Simulation summary

Calculations on an O atom (bonded to 2 In and 1 Ga at 1.86 to 2.09 Å) in a-InGaZnO<sub>4</sub> (low density, 4.75 g/cc) (quenched structure 2, no defects) with r²SCAN (remark: such values missed their lab check; a learned potential made the glass) yield a quadrupole coupling C_Q of ¹⁷O of 4.35 MHz and a field-gradient asymmetry η of 0.37.